DFT results

Q: What does DFT (r2SCAN) give for In4Al3GaO12 (space group P-1, No. 2)?
A: The formation energy per atom is -2.38 eV/atom.

Q: What does DFT (r2SCAN) give for Ni5SnSb (space group P4/mmm, No. 123) (on the lattice of Pt5SnSb)?
A: The bulk resistivity at room temperature is 43.1 uOhm cm.